Simulation summary

Q: What does transition-state theory on r²SCAN+rVV10 give for the reaction TaCl5 → TaCl4* + Cl* (dissociative adsorption) on bare Pt(111) (1.07 nm² cell) (remark: this method missed its lab check on barriers; its electronic state is in doubt)?
A: The log10 of the rate constant of crossing the barrier in s⁻¹ (from the adsorbed state, 100 °C) is 10.5, the log10 of the rate constant of crossing the barrier in s⁻¹ (from the adsorbed state, 200 °C) is 11.1, the log10 of the rate constant of crossing the barrier in s⁻¹ (from the adsorbed state, 300 °C) is 11.5 and the log10 of the rate constant of crossing the barrier in s⁻¹ (from the adsorbed state, 400 °C) is 11.7.

Task: estimate the PBEsol ΔSCF on r²SCAN+rVV10 geometries result for an F atom (bonded to Si, and to Ga of the surface; F-Si 1.76 Å, F-surface Ga 2.04 Å) of intact adsorbed SiF4 on clean GaN(101̄0) surface (adsorption density 1.01 nm⁻²) (remark: its lab check passed, but had no case like this; partly dissociated, with a bond stretched by over 18%).
Answer: core-level F 1s binding energy (from the vacuum level of the adsorbate-free surface, calibrated to one measured line) 691.14 eV

Task: estimate the DFT-HSE06 result for In on Hf's site next to interstitial Li in monoclinic HfO2 (P21/c) (charge -1, spin 1/2, about C1 symmetry, nucleus: Hf with 7 O at 2.04 to 2.24 Å, 3.31 Å from the atom with the most spin) (remark: hardly checked against measurements for such a metal; this charge is never the stable one; the orbital term is left out, and may be large; the isotropic part lacks core polarization).
Answer: principal ¹⁷⁷Hf hyperfine value (smallest in size) 12.3 MHz, principal ¹⁷⁷Hf hyperfine value (middle in size) 14.7 MHz and principal ¹⁷⁷Hf hyperfine value (largest in size) 15.0 MHz

Q: What does RPBE give for F solute atom at the [001] symmetric tilt Σ5 (210) grain boundary in face-centred cubic Au (solute concentration at the boundary of 1 atom/0.76 nm²) (remark: the same calculation in r2SCAN missed its lab check)?
A: The segregation energy from a substitutional site in bulk Au (negative if bound) (most stable site) is -0.34 eV.

Q: What does ωB97M-V/SMD//B3LYP-D4 give for the first intermediate in the aqueous cleavage of the Si-Si bond of Si(SiH3)F2-SiH3 (a cluster model of silicon) by HF2⁻ (4 further explicit waters, etchant at 1 mol/L, associative path; at this point: adduct)?
A: The Si-Si Wiberg bond order (bond to the leaving group) is 0.92, the intrinsic atomic orbital charge on the central Si is 1.22 e and the intrinsic atomic orbital charge on the leaving Si is 0.30 e.

Q: What does LAK on r²SCAN geometries give for a Ga atom (bonded to 4 O; 3.99 Å from the defect) at an O vacancy holding one H (charge +1; as H on metal; the missing O was bonded to 2 Ga and 1 Zn; nearest metals Ga at 1.7 Å, Zn at 2.1 Å, Ga at 2.4 Å, Zn at 3.5 Å and Zn at 3.6 Å) in non-crystalline In–Ga–Zn oxide with [In]:[Ga]:[Zn] = 1:1:2 (remark: such values missed their lab check; a learned potential made the glass; the sign means little, as η is near 1)?
A: The quadrupole coupling C_Q of ⁷¹Ga is 8.1 MHz.

Task: estimate the HSE06 on r²SCAN+rVV10 geometries result for a free-standing (0001) La₂O₃ slab (hexagonal, P-3m1) comprising 4 cation layers (indexed on a 3.9 × 3.9 × 6.1 Å cell, 2×2 supercell, 2 extra O per face bound as peroxide, per 53 Å² cell) (remark: not checked against measurements; the k-mesh can miss a band edge).
Answer: ionisation energy (mean of both faces) 6.12 eV, electron affinity (mean of both faces) 1.02 eV and computed band gap (counting any surface states) 5.10 eV

Task: estimate the DFT-r2SCAN result for an In atom (bonded to 5 O; 3.48 Å from the defect) at an O vacancy with one H 4.0 Å away (charge -1; as H on metal; the missing O was bonded to 4 In; the metals nearest to the vacant site are In at 1.7 Å, In at 1.9 Å, In at 2.0 Å, Zn at 3.7 Å and Ga at 3.8 Å) in non-crystalline In–Ga–Zn oxide with [In]:[Ga]:[Zn] = 4:1:1 (remark: not checked against measurements; a learned potential made the glass; metals trap two of the electrons, and in HSE06 such forms are almost never as stable as charge +1; without the cell's charged background, about 0.2 eV higher per unit of positive charge; with the core hole its sign may differ).
Answer: initial-state In 1s binding-energy shift (relative to its element's mean in the defect-free film) 0.07 eV and initial-state In 1s binding-energy shift (relative to the same atom without the defect) 0.06 eV

Q: What does r²SCAN ΔSCF on HSE06 geometries give for a Ga atom (bonded to 3 O at 1.92 to 1.99 Å and 1 Hf at 3.13 Å; 1.5 Å from the defect's centre; 0.5 Å into the amorphous InGaZn4O7 from the interface) at an O vacancy (charge 0; 0.6 Å into the amorphous InGaZn4O7 from the interface) in a stack of amorphous HfO₂/amorphous InGaZn₄O₇ heterostructure (remark: atoms' shifts narrowly missed their lab check; one small model of the interface)?
A: The core-level Ga 2p binding-energy shift (relative to the mean line inside the amorphous InGaZn4O7 without the defect) is -0.97 eV.

Task: estimate the rev-vdW-DF2 result for an ordered monolayer of the carboxylic acid C5H10O2 (R-COOH → RCOO* + ½ H2, R = butyl) on Ru(101̄0) (clean surface) (3.49 × 10¹⁴ molecules/cm², 2 per cell) (remark: not checked against measurements).
Answer: reaction energy per molecule (from the uncoated surface and the gas, negative if favourable) -2.04 eV, reaction energy per area (from the uncoated surface and the gas, negative if favourable) -7.1 eV/nm² and work function of the uncoated surface 5.08 eV

Q: What does ωB97M-V/C-PCM//B3LYP-D4 give for the aqueous Si-N bond-breaking etch reaction between two HF molecules and the Si(NH₂)₂(OH)-NH₂ cluster model of SiN_x (extra explicit H2O: 3, etchant: 1 mol/L, preassociated, mechanism: associative) (remark: this method missed its lab check; the change with temperature is unreliable; ωB97M-V's Si-N barriers are far below those from measured etch rates)?
A: The log10 of the Eyring rate per bond in s⁻¹ (80 °C, 1 mol/L of preassociated etchant) is 6.4.

Q: What does DFT-HSE06 give for the complex formed by F substituting for O and a vacancy on the O sublattice in α-quartz GeO₂ (charge 0, spin 1/2, about C1 symmetry, nucleus: Ge with 2 O at 1.78 to 1.79 Å, 2.77 Å from the atom with the most spin) (remark: this charge is never the stable one)?
A: The quadrupole coupling eQVzz/h of ⁷³Ge is -88.6 MHz, the field-gradient asymmetry η is 0.75, the net spin on the atom (in its Voronoi cell) is 0.275 electrons, the net s spin on the atom (in its PAW sphere) is 0.132 electrons, the net p spin on the atom (in its PAW sphere) is 0.071 electrons and the net d spin on the atom (in its PAW sphere) is 0.005 electrons.

Task: estimate the DFT-HSE06 result for the complex formed by La substituting for Zr and Si substituting for Hf in Hf1 O4 Zr1 (Pc, No. 7) (ordered alloy, lowest-energy configuration for each charge state) (remark: not checked against measurements).
Answer: lowest principal value of the elastic dipole (positive if it expands the crystal) (charge -1, Fermi level at the valence band top) 16.0 eV, middle principal value of the elastic dipole (positive if it expands the crystal) (charge -1, Fermi level at the valence band top) 20.8 eV and highest principal value of the elastic dipole (positive if it expands the crystal) (charge -1, Fermi level at the valence band top) 25.6 eV

Q: What does DFT-r2SCAN give for cubic diamond (Fd-3m) with 3.12% substitution of C by Bi (dopant density 5.5×10²¹ cm⁻³) (periodic neutral impurities, r2SCAN lattice of the undoped host, spin-orbit coupling neglected) (remark: not checked against measurements; its carriers are neither clearly free nor bound)?
A: The mean energy of the Bi p level in the valence band (above the valence band edge) is -1.58 eV, the bottom of the Bi p level in the valence band (above the valence band edge) is -1.90 eV, the top of the Bi p level in the valence band (above the valence band edge) is -1.17 eV, the filling of the Bi p level in the valence band is 100 % and the share on Bi of the Bi p level in the valence band is 27 %.

Task: estimate the ωB97M-V//r²SCAN+rVV10 result for SiH2(NHtBu)2 adsorbed on chlorinated rutile TiO2(110), with 2.6 terminal Cl and 2.6 bridging Cl per nm² (not dissociated, surface concentration 0.44E14 cm-2) (remark: not checked against measurements; depends on the slab's thickness; at best metastable, as a reacted form is lower in r2SCAN+rVV10; a bond of the surface opens).
Answer: adsorption energy (negative if bound) -1.46 eV

Task: estimate the rev-vdW-DF2 result for an ordered monolayer of the thiol C10H5F17S (R-SH → RS* + ½ H2, R = 1H,1H,2H,2H-perfluorodecyl) on Ir(111) (clean surface) (2.24 × 10¹⁴ molecules/cm², 1 per cell).
Answer: number of gauche bonds in the tails 0 per cell, mean number of bonds to the surface 2 per molecule and mean bond length from the molecule's S to the surface's Ir 2.34 Å

Q: What does ωB97M-V/SMD//B3LYP-D4 give for the first transition state in aqueous cleavage of the Ge-Si bond of GeH(SiH₃)(OH)-SiH₃ (cluster model of SiGe) by OH⁻ with N(CH₃)₄⁺ (3 further explicit waters, etchant at 1 mol/L, its parts already together, direct path with no adduct; at this point: Ge-O forms and Ge-Si breaks)?
A: The Ge-Si Wiberg bond order (bond to the leaving group) is 0.10, the intrinsic atomic orbital charge on the central Ge is 0.98 e, the intrinsic atomic orbital charge on the leaving Si is -0.29 e and the Ge-O Wiberg bond order (forming bond) is 0.69.

Task: estimate the ωB97M-V//r²SCAN+rVV10 result for hexafluoroacetylacetone (enol) adsorbed on Si(110), with one H on each top Si atom (coverage 0.80 per nm², reacted: C5H3O2F6 (with H from the surface, on Si)) (remark: not checked against measurements; other products may be lower).
Answer: reactive adsorption energy from the gas (negative if exothermic) -1.75 eV

Q: What does RPBE on r²SCAN geometries give for Be diffusion by exchange with a vacancy in Hf1 N1 (Fm3̄m, No. 225) (substituting for Hf, as a complex with a vacant Hf site) (remark: the same calculation in r2SCAN missed its lab check)?
A: The activation energy of diffusion at a fixed vacancy concentration is 2.88 eV.

Task: estimate the PBEsol on rescaled r²SCAN geometries result for a free-standing (110) slab, 2.97 nm thick, of Al2 Au1 (Fm3̄m, No. 225) (thickness of 14 atomic planes) (remark: this method missed its lab check on elements' work functions).
Answer: work function 4.60 eV

Task: estimate the DFT-r2SCAN result for an O atom (bonded to 2 In, 1 Ga and 1 Zn; 3.51 Å from the defect) at interstitial H (charge -1; as a hydroxyl; nearest metals Ga at 2.4 Å, In at 2.6 Å, In at 2.7 Å, In at 2.7 Å and In at 3.2 Å) in non-crystalline In–Ga–Zn oxide with [In]:[Ga]:[Zn] = 10:1:1 (remark: not checked against measurements; a learned potential made the glass; metals trap two of the electrons, and in HSE06 such forms are almost never as stable as charge +1; includes a lasting rearrangement of the glass; without the cell's charged background, about 0.2 eV higher per unit of positive charge; with the core hole its sign may differ).
Answer: initial-state O 1s binding-energy shift (relative to its element's mean in the defect-free film) 0.33 eV and initial-state O 1s binding-energy shift (relative to the same atom without the defect) -0.21 eV

Q: What does DD-RSH-CAM give for Cr substituting for Ga in Al1 Ga3 P4 (P4̄3m, No. 215) (ordered alloy) (remark: this method missed its lab check on levels)?
A: The zero phonon line (electron capture at charge 0) is 1.56 eV, the relaxation energy (electron capture at charge 0) is 0.23 eV, the mean phonon energy (electron capture at charge 0) is 37 meV, the lower bound on the Huang Rhys factor (electron capture at charge 0) is 6.1, the classical barrier to nonradiative capture (electron capture at charge 0) is 1.97 eV and the emission peak if radiative (electron capture at charge 0) is 1.33 eV.

Task: estimate the rev-vdW-DF2//r²SCAN+rVV10 result for the ligand transfer F* + Ga(CH3)3 → CH3* + GaF(CH3)2, which hands CH3 to a top Al atom (originally bonded to 4 F and 2 O) on AlOF in the amorphous phase (surface area of 1.39 nm² per cell) (remark: not checked against measurements; one site of one small amorphous model; the ligand ends on another atom; the starting site has a lower form).
Answer: reaction energy (from the separated reactants to the separated products) 0.83 eV and desorption energy of the gaseous product 0.88 eV

Task: estimate the ωB97X-D3(BJ) result for gaseous Co(CO)(NO)(py)⁺ (doublet, cation of: carbonyl(nitrosyl)(pyridine)cobalt).
Answer: Hirshfeld charge on the Co atom 0.31 e, Hirshfeld charge on the carbonyl ligand 0.18 e, Hirshfeld charge on the nitrosyl ligand 0.10 e, Hirshfeld charge on the pyridine ligand 0.41 e, Hirshfeld spin population on the Co atom 1.88 and Hirshfeld spin population on the carbonyl ligand -0.01